rhombohedral CaBi2Te4 (R-3m, rhombohedral) (temperature: 600, bands: hse06, doping: 21) was studied in Boltzmann transport in two models of scattering (r2SCAN's bands fitted to HSE06's, with spin-orbit coupling), where its two-signed thermoelectric power at T = 600 K equals -19 μV K⁻¹.
Within Boltzmann transport in two models of scattering (r2SCAN's bands fitted to HSE06's, with spin-orbit coupling), rhombohedral SrBi2Te4 (R-3m, rhombohedral) (temperature: 600, bands: hse06, doping: 19) is found to have a two-signed thermoelectric power at T = 600 K of 0.0 μV K⁻¹.